Computed values

compound  case  functional  remark  ⁶⁷Zn Fermi contact coupling constant [MHz]  principal value of A(⁶⁷Zn) with the smallest magnitude [MHz]  intermediate-magnitude ⁶⁷Zn A-tensor principal component [MHz]  ⁶⁷Zn hyperfine principal value (largest in magnitude) [MHz]
amorphous InGaZnO$_{4}$ cooled from the melt at 270 K/ps  Zn atom (neighbours O at 2.01, 2.01, 2.06 and 2.06 Å; H at 2.02 Å; nearest metal Ga at 2.83 Å; 1.8 Å from the defect) at an O vacancy holding one H (charge 0; as H on metal; the missing O was bonded to 2 In, 1 Ga and 1 Zn; nearest metals Ga at 1.8 Å, Zn at 1.8 Å, In at 2.3 Å, In at 3.5 Å and In at 3.6 Å)  HSE06 on r²SCAN geometries  not checked against measurements; a learned potential made the glass; the isotropic part lacks core polarization; this form is never the stable one in HSE06  5.3  4.3  4.9  6.7